{"formula": "first-order saddle point along the gas-phase silylation pathway from MoCl4 + SiH2Cl2 to Mo(SiHCl2)Cl3 + HCl", "case": "reaction in the triplet state", "xc": "ωB97X-V", "H-Cl distance (forming bond) [Å]": 1.62, "H-Cl Mayer bond order (forming bond)": 0.36}
{"formula": "reactant complex (RC) for WCl5 + (CH3)2NNH2 → W(CH3N(CH3)NH)Cl4 + HCl (protolysis, gas phase)", "case": "spin multiplicity 2", "xc": "ωB97X-D3(BJ)", "H-Cl distance (bond that the reaction forms) [Å]": 2.70, "H-Cl Mayer bond order (bond that the reaction forms)": 0.00}
{"formula": "the reactant complex of the gas-phase protolysis MoOCl4 + (CH3)3CNH2 → MoO((CH3)3CNH)Cl3 + HCl", "case": "singlet", "xc": "ωB97X-D3(BJ)", "H-Cl distance (bond that the reaction forms) [Å]": 2.77, "H-Cl Mayer bond order (bond that the reaction forms)": 0.00}
{"formula": "gas-phase protolysis Ni(tmeda)Cl2 + N2H4 → Ni(NH2NH)(tmeda)Cl + HCl", "case": "tmeda: tetramethylethylenediamine", "xc": "ωB97X-D3(BJ)", "H-Cl distance (new bond in the second product) [Å]": 1.28, "H-Cl Mayer bond order (new bond in the second product)": 0.99}
{"formula": "intermediate local minimum on the gas-phase silylation path from IrCl3 + SiH4 to Ir(SiH3)Cl2 + HCl", "case": "triplet, whose only reacting bonds are the old Ir-Cl and the new Ir-Si", "xc": "ωB97X-D3(BJ)", "H-Cl distance (bond that the reaction forms) [Å]": 2.57, "H-Cl Mayer bond order (bond that the reaction forms)": 0.02}
{"formula": "post-reactive complex for ZrCl4 + SiH2Cl2 → Zr(SiHCl2)Cl3 + HCl (silylation, gas phase)", "case": "singlet spin state", "xc": "ωB97X-D3(BJ)", "H-Cl distance (bond that the reaction forms) [Å]": 1.30, "H-Cl Mayer bond order (bond that the reaction forms)": 0.88}
{"formula": "gas-phase adduct of WO2Cl2 with CH3OH preceding protonolysis to WO2(CH3O)Cl and HCl", "case": "singlet spin state", "xc": "ωB97X-D3(BJ)", "H-Cl distance (bond that the reaction forms) [Å]": 2.57, "H-Cl Mayer bond order (bond that the reaction forms)": 0.02}
{"formula": "the transition state of the gas-phase reaction SiCl(CH3)3 + C6H5OH → Si(CH3)3(OC6H5) + HCl", "case": "singlet path; second reactant: a molecular model of a phenolic hydroxyl; surface modeled: an oxidised carbon mask, or a resist", "xc": "ωB97X-D3(BJ)", "H-Cl distance (forming bond) [Å]": 1.95, "H-Cl Mayer bond order (forming bond)": 0.18}
{"formula": "gas-phase adduct of HfCl4 with CH3OH preceding protonolysis to Hf(CH3O)Cl3 and HCl", "case": "singlet spin state", "xc": "ωB97X-D3(BJ)", "H-Cl distance (bond that the reaction forms) [Å]": 2.64, "H-Cl Mayer bond order (bond that the reaction forms)": 0.02}
{"formula": "activated complex in the gas-phase addition reaction between WOCl4 and HCl that gives W(OH)Cl5", "case": "via the spin-singlet route", "xc": "ωB97X-D3(BJ)", "H-Cl distance (breaking bond) [Å]": 1.54, "H-Cl Mayer bond order (breaking bond)": 0.53, "W-Cl distance (forming bond) [Å]": 2.61, "W-Cl Mayer bond order (forming bond)": 0.56, "H-O distance (forming bond) [Å]": 1.25, "H-O Mayer bond order (forming bond)": 0.39}
{"formula": "saddle point for MoCl5 + B(OH)(OSiH3)2 → Mo(OB(OSiH3)2)Cl4 + HCl on the gas-phase potential energy surface", "case": "doublet path; second reactant: a molecular model of boron's hydroxyl; surface modeled: silica", "xc": "ωB97X-D3(BJ)", "H-Cl distance (forming bond) [Å]": 1.45, "H-Cl Mayer bond order (forming bond)": 0.65}
{"formula": "entrance-channel complex of the gas-phase AlCl3 + SiHCl3 → Al(SiCl3)Cl2 + HCl silylation", "case": "singlet spin state", "xc": "ωB97X-D3(BJ)", "H-Cl distance (bond that the reaction forms) [Å]": 3.09, "H-Cl Mayer bond order (bond that the reaction forms)": 0.00}